Calculated properties

At the DFT (r2SCAN) level, SrLaAlGeO6 (I-4) shows a density of 6.40 g/cm³ and a cohesive energy of 6.07 eV/atom.